Calculated properties

Calculations on ordered InSe₀.₂₅S₀.₇₅ (space group Cm) (+1% biaxial (100) strain at constant perpendicular cell length) with LDA yield a calculated band gap of 0.35 eV.